compound & space group & functional & volume [Å³ per atom] \\
\hline
Y4Se3STe2 & C2, #5 & r²SCAN & 31.7 \\